First-principles data

| Compound | Symmetry | System | Method | Remark | Result |
|---|---|---|---|---|---|
| one Ag adatom on freestanding monolayer h-BN with a single V_B, in-plane lattice expanded by 2% biaxially | - | - | r²SCAN+rVV10 | this method missed its lab check | E_ads at the most favorable site, referenced to the isolated atom, positive for binding 3.84 eV; energy of the transition state for crossing the sheet, with the free atom as zero -2.62 eV; formation energy at the most stable site, referenced to bulk Ag -0.67 eV; energy of the penetration transition state referenced to bulk Ag 0.54 eV; relative energy of the deepest site (zero: adatom on pristine sheet) -3.53 eV; transition-state energy for passing through the sheet, relative to an adatom on the pristine sheet -2.32 eV |
| CH2CHCH adsorbate on the Al/Ir-terminated IrAl(110) facet | - | - | optB88-vdW//rev-vdW-DF2 | the same calculation in rev-vdW-DF2 missed its lab check | E_form using CH4 gas and H2 gas as references 2.85 eV |
| diamond cubic elemental silicon | Fd-3m | pair made of substitutional germanium and a fluorine interstitial, charge +1, C1 but nearly Cs symmetry, local vibrational mode: the only one, an asymmetric Si-F-Si stretch | PBEsol at r²SCAN's lattice | - | ω_harm (64-site cell, 1 k-point) 560 cm⁻¹ |
| the aqueous cleavage of the Si-O bond of Si(OSiH3)2Cl-OSiH3 (a cluster model of SiO2) by acid hydrolysis with H3O⁺ | - | 3 further explicit waters, etchant at 1 mol/L, associative path | B3LYP-D4/C-PCM | this method missed its lab check; a lower path may exist; probably too high, as the hydronium must stay beside the bond | Gibbs free energy at 25 °C of the upper point relative to the lower point (points taken from the ωB97M-V barrier) 126.6 kJ mol⁻¹ |
| β-Si3N4(0001) with 6.0 NH2 and 6.0 NH per nm² | - | C atom (in C4H13N2Si; bonded to 3 H and N; one of 4 alike) of the adsorbed product of the step N-H* + SiH(NMe2)3 → N-SiH(NMe2)2* + HNMe2, coverage 0.67 per nm² | r²SCAN ΔSCF on r²SCAN+rVV10 geometries | its lab check passed, but had no case like this; the product may have lower forms | C 1s binding energy (referenced to the vacuum level of the adsorbate-free surface, calibrated to one measured line) 290.24 eV |
| amorphous InGaZnO4 generated with a cooling rate of 3 K/ps | - | O atom (bonded to 2 In and 1 Zn; 3.70 Å from the defect) at an O vacancy (charge 0; the missing O was bonded to 2 In and 1 Ga; nearest metals Ga at 1.6 Å, In at 1.8 Å, In at 2.4 Å, Ga at 3.3 Å and Zn at 3.4 Å) | HSE06 on r²SCAN geometries | such values missed their lab check; a learned potential made the glass | ¹⁷O NMR quadrupolar coupling parameter C_Q 4.89 MHz |
| an O vacancy near the interface of amorphous Al2O3 on amorphous InGa3Zn2O8 | - | 0.4 Å into the amorphous Al2O3 from interface 2, at a site bonded to 2 Al + 1 Ga + 1 In | HISS | one site in one model; one charge is only metastable; a nearby site is lower; a lower state of another sort isn't counted; includes a wider rearrangement of the stack; not converged with the cell's size; a lower structure may be missing; the same calculation in HSE06 missed its lab check | +2/0 CTL referenced to the VBM of amorphous InGa3Zn2O8 4.44 eV |
| amorphous Si46N32C26H28 (SiCN:H, [H] = 21 at.%) | - | one H2 molecule | rev-vdW-DF2 on r²SCAN+rVV10 geometries | not checked against measurements; the glass is a bond-switching model; for the intact gas, which may also react with the glass | permeation energy barrier ΔE_perm (top of the easiest pathway through the glass, with the free gas as zero), median value for 5 cells 0.93 eV; median percolation barrier for diffusion through 5 glass cells, each measured from its deepest site 1.04 eV |
| amorphous In2O3 (a-In2O3) | - | H atom (of a hydroxyl; nearest O at 0.978 and 2.04 Å; its O has In at 2.16 Å (which has 5 O), In at 2.43 Å (6 O), In at 2.44 Å (6 O)) at interstitial H (charge -1; as a hydroxyl; nearest metals In at 2.7 Å, In at 2.7 Å, In at 2.8 Å, In at 3.0 Å and In at 3.1 Å) | r²SCAN | such values missed their lab check, which had only other elements; a learned potential made the glass; it may ionize in a larger cell; metals trap two of the electrons, and in HSE06 such forms are almost never as stable as charge +1 | NQCC C_Q for ²H 0.256 MHz; asymmetry parameter of the nuclear quadrupole interaction 0.05 |
| non-crystalline In–Ga–Zn oxide with [In]:[Ga]:[Zn] = 1:3:2 | - | O atom (bonded to 1 In and 2 Ga; 3.19 Å from the defect) at interstitial H (charge -1; as a hydroxyl; nearest metals Ga at 2.4 Å, Zn at 2.7 Å, Ga at 2.9 Å, In at 3.1 Å and In at 3.2 Å) | r²SCAN | not checked against measurements; a learned potential made the glass; metals trap two of the electrons, and in HSE06 such forms are almost never as stable as charge +1; includes a lasting rearrangement of the glass; without the cell's charged background, about 0.2 eV higher per unit of positive charge; with the core hole its sign may differ | initial-state oxygen 1s core-electron binding energy minus its mean value in the film without defects 0.05 eV; initial-state O 1s core-level shift (CLS) from the same atom's binding energy in the pristine structure -0.01 eV |
| atomic O adlayer on Pt(111) | - | 1.29 nm² of surface per periodic cell | rev-vdW-DF2 | - | eΦ at an adsorbate coverage of 7.0 per nm² 6.27 eV; average Bader charge per adsorbate at a coverage of 7.0 nm⁻² -0.68 e; eΦ at an adsorbate coverage of 9.3 per nm² 6.40 eV; average Bader charge per adsorbate at a coverage of 9.3 nm⁻² -0.67 e; eΦ at an adsorbate coverage of 14.8 per nm² 6.67 eV; average Bader charge per adsorbate at a coverage of 14.8 nm⁻² -0.64 e |
| gaseous InMe2(dmae) | - | name: (2-dimethylaminoethoxo)dimethylindium | ωB97M-V//ωB97X-D3(BJ) | the ion is at best metastable | In 5p character of the excess-electron orbital in the rearranged anion 45 %; In 5s character of the excess-electron orbital in the rearranged anion 23 %; C 2p character of the excess-electron orbital in the rearranged anion 11 %; H 1s character of the excess-electron orbital in the rearranged anion 5 %; O 2p character of the excess-electron orbital in the rearranged anion 4 %; part of the additional electron's orbital in the structurally rearranged anion not attributable to the isolated atoms' occupied shells 8 % |
| pseudomorphic Os on clean Ta-terminated θ-TaN(0001) | - | - | r²SCAN+rVV10 | - | lattice mismatch strain with respect to the film's own hcp (0001) (positive for a film in tension) 7.3 % |
| wurtzite ZnO | P63mc | Mg on Zn's site next to a vacancy of Zn, charge 0, spin 1, about C1 symmetry, nucleus: Zn with 4 O at 1.93 to 2.01 Å, 3.97 Å from the atom with the most spin | r²SCAN on HSE06 geometries | - | ⁶⁷Zn electric quadrupole coupling e²qQ/h 10.9 MHz; local spin population from Voronoi analysis 0.015 electrons |
| wurtzite GaN | P63mc | S migration by the vacancy mechanism, path: the lowest for long-range travel within one plane, on N's site, paired with a vacancy of N, charge +2 | r²SCAN | the pair may not be bound; not checked against measurements | activation barrier for hopping 4.20 eV |
| gas-phase oxidative addition Rh(C2H4)(acac) + Si2H6 → Rh(C2H4)(SiH3)2(acac) | - | acac: acetylacetonate | ωB97M-V//ωB97X-D3(BJ) | - | κ_Eckart (highest TS, 100 °C) 1; κ_Eckart (highest TS, 200 °C) 1; κ_Eckart (highest TS, 300 °C) 1; κ_Eckart (highest TS, 400 °C) 1 |
| cobalt disilicide | Fm-3m | freestanding 3.01 nm (110) film, 16-layer slab at 300 K, current in the [001] direction | PBEsol on rescaled r²SCAN geometries | not checked against measurements | width-normalised ballistic conductance for a chemical potential shift of -0.2 eV 21.1 G₀/nm; width-normalised ballistic conductance for a chemical potential shift of -0.1 eV 21.7 G₀/nm; width-normalised ballistic conductance for a chemical potential shift of +0.1 eV 21.6 G₀/nm; width-normalised ballistic conductance for a chemical potential shift of +0.2 eV 21.2 G₀/nm |
| gas-phase dissociative ionization e⁻ + GaMe2(SH) → GaMe2⁺ + SH + 2 e⁻ | - | - | r²SCAN-D4//ωB97X-D3(BJ) | not checked against measurements | thermochemical onset at 0 K 9.75 eV |
| the gas-phase reaction Al(CH3CH2CH2CH2)(CH3)2 → Al(CH3CH2CH2CH2)(CH3) + CH3 | - | - | a collision-limit estimate on ωB97M(2)//PBE0-D3(BJ) with Lindemann falloff | not checked against measurements | log10 of the upper limit to the rate constant in s⁻¹ at 300 °C in 100 Pa of N2 -14.1 |
| pristine Ru(0001) | - | C atom (bonded to 2 H, O and C) of intact adsorbed SiMe3(OEt), coverage = 0.99/nm2 | r²SCAN+rVV10 | at best metastable, as a reacted form is lower | minimum C–H bond length 1.10 Å; longest C–H bond length 1.11 Å; length of the C–O bond 1.44 Å; interatomic distance between bonded C atoms 1.50 Å; vertical offset Δz from the highest non-H atom of the pre-adsorption surface 2.9 Å |
| non-crystalline In–Ga–Zn oxide with [In]:[Ga]:[Zn] = 1:3:6 | - | Zn atom (bonded to 5 O; 3.02 Å from the defect) at an O vacancy holding one H (charge -1; as H on metal; the missing O was bonded to 1 In, 2 Ga and 1 Zn; nearest metals Ga at 1.7 Å, Ga at 1.7 Å, Zn at 1.9 Å, In at 2.6 Å and Ga at 3.2 Å) | r²SCAN | such values missed their lab check; a learned potential made the glass; metals trap two of the electrons, and in HSE06 such forms are almost never as stable as charge +1 | QCC C_Q for Zn-67 23.4 MHz; asymmetry parameter of the nuclear quadrupole interaction 0.42 |
| SnO2 (P42/mnm) heavily doped with Ti to 1.7×10²¹ cm⁻³ (6.25% substitution of Sn) | - | periodic dopants in the neutral charge state, lattice vectors of the r2SCAN-relaxed undoped host, spin-orbit effects omitted | TASK on r²SCAN geometries | not checked against measurements | mean energy of the third-lowest Ti d level in the conduction band (above the valence band edge) 5.58 eV; bottom of the third-lowest Ti d level in the conduction band (above the valence band edge) 5.15 eV; top of the third-lowest Ti d level in the conduction band (above the valence band edge) 6.30 eV; filling of the third-lowest Ti d level in the conduction band 0.0 %; share on Ti of the third-lowest Ti d level in the conduction band 47 % |
| amorphous InGaO_x (In/Ga = 1/1) | - | In atom (with a share of the trapped electrons; neighbours O at 2.09, 2.13, 2.19 and 2.26 Å; nearest metal Ga at 3.01 Å; 1.82 Å from the defect) at an O vacancy (charge 0; the missing O was bonded to 3 In and 1 Ga; nearest metals Ga at 1.8 Å, In at 1.8 Å, In at 2.2 Å, In at 2.5 Å and Ga at 3.3 Å) | r²SCAN | not checked against measurements; a learned potential made the glass; with the core hole its sign may differ | initial-state indium 1s core-electron binding energy minus its mean value in the film without defects 0.27 eV; initial-state In 1s core-level shift (CLS) from the same atom's binding energy in the pristine structure 0.18 eV |
| the gas-phase dissociative ionization e⁻ + YBr2 → YBr + Br⁺ + 2 e⁻ | - | - | CCSD(T)//ωB97X-D3(BJ) | not checked against measurements | thermochemical onset at 0 K 15.85 eV |